Computed values

1. InGaZnO₄ [P2/m], Zr atom occupying a Ga lattice site, Ga/Zn row ordering, q = +1: r2SCAN Bader charge of one In atom 3.7 Å from the defect center 1.95 e
2. the gas-phase dissociative ionization e⁻ + NiCl2(NMe3) → NiCl2 + NMe3⁺ + 2 e⁻: r²SCAN-D4//ωB97X-D3(BJ) (remark: not checked against measurements) 0 K thermochemical threshold energy 8.83 eV
3. amorphous HfO₂ with 6.7 OH/nm², reaction OH* + ethanedithiol → C2H5S2* + H2O (ethanedithiol = 1,2-ethanedithiol), 1.19 nm² slab cell, gas phase at 10 Pa: transition-state theory on r²SCAN+rVV10 (remark: this method missed its lab check on sticking probabilities; a lower path may exist; one patch of a glass that a learned potential made) activation energy for reaction out of the adsorbed state from the Arrhenius equation at 250 °C 0.44 eV, log10(ν / s⁻¹) of the reaction out of the adsorbed state at 250 °C 12.5, log10 of the surface reaction rate constant relative to the adsorbed state, k in s⁻¹, T = 250 °C 8.3, log10 of the reaction probability per impingement at T = 250 °C -0.5
4. substitutional Cl on the Ni site at the Σ7(321)[1̄11] symmetric tilt grain boundary in CsCl-type NiAl, 1.09 solutes per nm² of boundary: RPBE (remark: not checked against measurements) energy of segregation from the same kind of site in bulk NiAl to the most stable site (negative if bound) -1.27 eV
5. gaseous MoCl2(OEt), name: dichloro(ethoxo)molybdenum: ωB97M-V//ωB97X-D3(BJ) (remark: not checked against measurements) vertical ionization energy 8.60 eV, AIE 7.96 eV, VEA 0.97 eV, adiabatic electron affinity 1.72 eV, VDE of the anion 2.64 eV
6. low quartz (SiO₂), Ge–N complex (Ge_Si–N_O), charge 0, spin 1/2, about C1 symmetry, nucleus: Ge with 3 O at 1.73 Å and 1 N at 1.80 Å, part of the defect, 1.8 Å from the atom with the most spin: HSE06 CQ(⁷³Ge) 21.6 MHz, EFG asymmetry (Vxx − Vyy)/Vzz 0.50, ∫(ρ↑ − ρ↓) dV over the atom's Voronoi cell 0.003 electrons, s-projected spin magnetization within the atom's PAW sphere -0.007 electrons, local p-channel spin population (PAW-sphere projection) -0.010 electrons, atomic d spin population ρd (PAW sphere) 0.009 electrons
7. gas-phase reaction Pb(OiPr)2 → Pb(OH)(OiPr) + propene: transition-state theory on PBE0-D3(BJ) (remark: not checked against measurements) log10 k∞ (s⁻¹) at 200 °C -13.8, log10 k∞ (s⁻¹) at 300 °C -9.0, log10 k∞ (s⁻¹) at 400 °C -5.7
8. amorphous In-Ga-Zn-O (In:Ga:Zn = 3:1:1), In atom (bonded to 6 O; to 7 O without the defect; 3.85 Å from the defect) at an O vacancy (charge +2; the missing O was bonded to 2 In and 1 Ga; nearest metals Ga at 1.9 Å, In at 2.2 Å, In at 2.2 Å, In at 3.4 Å and In at 3.8 Å): r2SCAN (remark: such values missed their lab check, which had only other elements; a learned potential made the glass; includes a lasting rearrangement of the glass) C_Q (e²qQ/h) of ¹¹⁵In -357 MHz, electric-field-gradient (EFG) asymmetry η 0.70
9. short-circuited NbN(111)/Ga₀.₆₇Sc₀.₃₃N(0001)/NbN(111) capacitor with a wurtzite film and N-terminated electrodes, monodomain film with 8 cation planes and abrupt contacts, minority cation ordered in zigzag chains, mismatch taken up by straining the rocksalt NbN, contact at the tail end of P: r²SCAN+rVV10 (remark: not checked against measurements; the electrode is strained by up to 6.2%; an electrode reconstructed) N_contacts/A for N(film)–Nb(electrode) 7.0 per nm², min. contact length (film N to electrode Nb) 1.97 angstrom, average contact length d_avg from nitrogen in the film to niobium in the electrode 1.97 angstrom, N_contacts/A for Sc(film)–N(electrode) 3.5 per nm², min. contact length (film Sc to electrode N) 2.64 angstrom, average contact length d_avg from scandium in the film to nitrogen in the electrode 2.64 angstrom
10. Ru(0001), with a quarter layer of O in hcp hollows (2×2), Ti atom (in Cl3Ti; bonded to 3 Cl, and to 2 O and Ru of the surface) of the adsorbed product of the step TiCl4 → TiCl3* + Cl*, coverage 0.99 per nm²: r²SCAN ΔSCF on r²SCAN+rVV10 geometries (remark: its lab check passed, but had no case like this; its calibration, in a metal, may not carry over; the product may have lower forms; less sure for a transition metal in a compound) Ti 2p3/2 core-electron binding energy (CEBE) from EF on a scale anchored to one measured line 455.58 eV
11. hcp Ru(0001) / Mo-terminated A15 Mo3Si(001) junction, stack given from the bottom upwards, 15:4 matched surface cells, coherency strain up to 1.1%, azimuthal misorientation 14° between successive crystals' close-packed rows: r2SCAN (remark: an idealized interface) interfacial layer separation between the bottom Ru and the top Mo₃Si 0.19 angstrom, d_min(Ru–Si) across the lower Ru/upper Mo₃Si interface 2.36 angstrom, d_min(Ru–Mo) across the lower Ru/upper Mo₃Si interface 2.50 angstrom
12. otherwise H-covered 4H-SiC(000-1) with bilayer steps, reaction SiH3CH3(g) → SiH2CH3* + H* (dissociative adsorption) at two neighbouring atoms of a step's edge (bare Si and bare Si), 2.62 nm² cell: r²SCAN+rVV10 d(Si-Si) of the new bond, product 2.39 angstrom, length of the newly formed H-Si bond in the product 1.49 angstrom
13. bond scission of adsorbed MoOI₄ that gives MoOI₃* and I* on molybdenum (321): optB88-vdW//rev-vdW-DF2 (remark: the same calculation in rev-vdW-DF2 missed its lab check) activation energy from the adsorbed reactant 0.38 eV, transition-state level on the energy profile, with the gas-phase reactant as zero -7.84 eV
14. one Sr atom on a free-standing pristine ZrS₂ monolayer with the octahedral 1T structure: HSE06+rVV10 on r²SCAN+rVV10 geometries (remark: not checked against measurements; may not be converged; assumes that the spin changes freely) ΔE‡ for passage through the sheet, relative to the landing site 5.53 eV
15. amorphous In-Ga-Zn-O (In:Ga:Zn = 4:2:3), In atom (bonded to 5 O; 3.73 Å from the defect) at interstitial H (charge -1; as a hydroxyl; nearest metals Ga at 2.2 Å, Zn at 2.2 Å, Ga at 2.5 Å, Zn at 2.6 Å and In at 3.1 Å): r2SCAN (remark: such values missed their lab check, which had only other elements; a learned potential made the glass; metals trap two of the electrons, and in HSE06 such forms are almost never as stable as charge +1; includes a lasting rearrangement of the glass) C_Q (e²qQ/h) of ¹¹⁵In 334 MHz, electric-field-gradient (EFG) asymmetry η 0.74
16. the reaction SiClF* → SiF* + Cl* on Ru/Si-terminated CsCl-type RuSi(110): rev-vdW-DF2 (remark: this method missed its lab check) activation energy from the adsorbed reactant 0.60 eV
17. gas-phase reaction Ge(OMe)4 + H2O → Ge(OH)(OMe)3 + MeOH: PBE0-D3(BJ) absolute value of the TS imaginary frequency 855 cm^-1, breaking O-H bond length in the transition state 1.266 angstrom, breaking Ge-O bond length in the transition state 1.965 angstrom, dTS(O-H), forming bond 1.151 angstrom, dTS(Ge-O), forming bond 1.992 angstrom
18. AsH₃ on CH₃-terminated Si(111), all top-layer Si dangling bonds capped by CH₃, molecular adsorbate, areal density 0.87 nm⁻²: rev-vdW-DF2//r²SCAN+rVV10 (remark: not checked against measurements) E_slab+ads − E_slab − E_ads,free -0.14 eV
19. RuCp2 adsorbed on Al-terminated RuAl(100): detailed balance with unit sticking on rev-vdW-DF2 (remark: this method missed its lab check on binding energies) log10 k_des(200 °C) in s⁻¹ 10.6, log10 k_des(300 °C) in s⁻¹ 11.4, log10 k_des(400 °C) in s⁻¹ 12.0
20. beta-Si₃N₄, Os atom occupying a Si lattice site, total spin moment of 1 μB in the -5 charge state and 0 μB in the -6 charge state: r2SCAN (remark: an unsure charge correction) mass-weighted displacement ΔQ between charge states -5 and -6 1.34 amu^½ Å, maximum ionic displacement between the -5 and -6 charge states 0.12 angstrom
21. initially bare TiN(100), after replacing 1.4 N per nm² by O, 0.71 nm² cell: r²SCAN+rVV10 mean Bader charge before modification of surface Ti bonded to 1 O of the added atoms 1.83 e, average Bader charge on surface Ti atoms with 1 added O, after surface modification 1.82 e, mean d(Ti–N) of intact back bonds, pre-modification, surface Ti receiving 1 added O 2.091 angstrom, average length of the unbroken Ti–N back bonds after surface modification, for surface Ti atoms with 1 added O attached 2.066 angstrom
22. a shorted capacitor of polar (Pca21) ZrO2 (001) between Nb(110) electrodes, 8 cation planes thick, bcc Nb strained to fit the film, abrupt single-domain model, polarization counted from cubic fluorite: r²SCAN+rVV10 (remark: not checked against measurements) out-of-plane polarization Pz of the film's central structure, evaluated at zero field with cubic fluorite as the reference 50.7 μC/cm², electric displacement at the centre of the film 49.9 μC/cm², mid-film strain along the film normal, referenced to bulk with identical in-plane lattice constants 0.0 %, bulk ⟨Δz⟩ (mean out-of-plane polar cation–anion offset) 0.29 angstrom
23. cluster of 2 Ir atoms on the bare (0001) surface of α-Al₂O₃, putative global minimum, unreacted with the surface: rev-vdW-DF2 (remark: the same calculation in r2SCAN+rVV10 missed its lab check; the flat form isn't level) Eb = [n E_adatom/slab − E_cluster/slab − (n − 1) E_slab]/n 1.63 eV, energy cost of splitting off one atom as an isolated adatom 3.26 eV, excess energy per atom relative to the bulk metal 3.73 eV, binding energy per atom relative to free atoms (positive = bound) 3.97 eV
24. O₂ molecule at an interstitial site in amorphous InGaZnO with an In:Ga:Zn ratio of 3:2:1, relative to gas-phase O₂ with the Fermi level at the bottom of the conduction band, in the configuration beside a void that for defect charge 0 is triplet O₂, one oxygen atom bonded to indium at 2.63 Å and the other to no metal: HSE06 (remark: a learned potential made the glass; not checked against measurements, and a related check on crystals missed; without dispersion; one site in one model) E^f (q = 0) 1.01 eV, E^f (q = -1) 0.00 eV, E^f (q = -2) -0.14 eV